Ra3ThS7 [Imm2] | r²SCAN+rVV10 | hole eff. mass (a direction): 1.3 m_0 | b-axis hole effective mass: 1.8 m_0 | hole effective mass along c: 7.2 m_0
C₁₆H₁₇N₃O₄ [P-1] | r²SCAN+rVV10 | effective mass of holes at 12° to the b-axis: 0.79 m_0 | hole effective mass at 12° from the normal to the ab plane: 6.5 m_0
LaPdCrO₆ (lanthanum palladium chromium oxide) [P-31c] | r²SCAN | hole effective mass in the ab plane: 11 m_0 | hole effective mass along c: 2.8 m_0
GaS (gallium sulfide) [C2/m] | r²SCAN+rVV10 | effective mass of holes at 9° to the a-axis: 0.41 m_0 | b-axis hole effective mass: 1.9 m_0 | hole effective mass at 9° from the normal to the ab plane: 4.2 m_0
S₆TeTi₂ [C2/m] | r²SCAN+rVV10 | hole effective mass at 23° from the normal to the ab plane: 0.43 m_0 | b-axis hole effective mass: 0.57 m_0 | m_h* along [10−1]: 2.5 m_0
C₁₃H₈BrN₃O [P-1] | r²SCAN+rVV10 | hole eff. mass (a direction): 1.1 m_0
CaPdF₆ (calcium palladium fluoride) [P-31c] | r²SCAN | hole effective mass in the ab plane: 14 m_0 | hole effective mass along c: 2.8 m_0
C₁₄H₁₂O₆S₃ [C2/c] | r²SCAN+rVV10 | hole effective mass along c: 0.84 m_0
titanite-type CaO₅Si₂ | r²SCAN | effective mass of holes at 9° to the a-axis: 1.4 m_0 | hole effective mass at 9° from the normal to the ab plane: 4.3 m_0 | b-axis hole effective mass: 15 m_0
B₂S₄Sr [Cccm] | r²SCAN | b-axis hole effective mass: 0.53 m_0 | hole eff. mass (a direction): 0.87 m_0 | hole effective mass along c: 1.3 m_0
Na₂Zn₃F₈ (sodium zinc fluoride) [C2/m] | r²SCAN | m_h at 2° to [001]: 3.8 m_0 | b-axis hole effective mass: 6.5 m_0 | hole effective mass at 2° from the normal to the bc plane: 30 m_0
Ce2PuO4Se [P4/mmm] | r²SCAN+U | hole effective mass in the ab plane: 13 m_0 | hole effective mass along c: 3.2 m_0
C₁₃H₁₆ClNOS [P-1] | r²SCAN+rVV10 | effective mass of holes at 17° to the b-axis: 3.0 m_0 | effective mass of holes at 19° to the a-axis: 19 m_0 | effective mass of holes along c*: 48 m_0
AsCdCoHO₅ [Pnma] | r²SCAN+U | b-axis hole effective mass: 1.2 m_0 | hole eff. mass (a direction): 49 m_0
Na₃Np₂NbN₆ (sodium neptunium niobium nitride) [P-1] | r²SCAN | hole effective mass along a direction 4° from [01−1]: 11 m_0
Co2OF3 [Imma] | r²SCAN+U | hole eff. mass (a direction): 3.1 m_0 | hole effective mass along c: 9.2 m_0 | b-axis hole effective mass: 14 m_0
Tl₂CdNpS₄ (thallium cadmium neptunium sulfide) [P2/m] | r²SCAN+rVV10 | hole effective mass at 7° from the normal to the ab plane: 0.50 m_0 | b-axis hole effective mass: 1.1 m_0 | effective mass of holes at 7° to the a-axis: 1.3 m_0
Na₃AcBi₂S₆ (sodium actinium bismuth sulfide) [C2/m] | r²SCAN+rVV10 | b-axis hole effective mass: 0.78 m_0 | hole effective mass at 5° from the normal to the bc plane: 0.92 m_0 | m_h at 5° to [001]: 2.1 m_0
AlInP₂Se₈ [P222] | r²SCAN+rVV10 | b-axis hole effective mass: 1.2 m_0 | hole effective mass along c: 1.4 m_0 | hole eff. mass (a direction): 1.8 m_0
CeNaO₇P₂ [Pnma] | r²SCAN+U | b-axis hole effective mass: 37 m_0
C₂₀H₂₀N₂O₆ [P-1] | r²SCAN+rVV10 | hole eff. mass (a direction): 2.0 m_0 | effective mass of holes at 3° to the b-axis: 23 m_0
LiTlTcF₆ (lithium thallium technetium fluoride) [P-31c] | r²SCAN | hole effective mass in the ab plane: 26 m_0
CrO₆SbSr₂ [P2₁/c] | r²SCAN+U | hole effective mass at 4° from the normal to the ab plane: 2.4 m_0 | effective mass of holes at 4° to the a-axis: 4.7 m_0 | b-axis hole effective mass: 4.7 m_0
F₂S₃SnSr₂ [Pnma] | r²SCAN | hole effective mass along c: 1.1 m_0 | hole eff. mass (a direction): 1.7 m_0 | b-axis hole effective mass: 26 m_0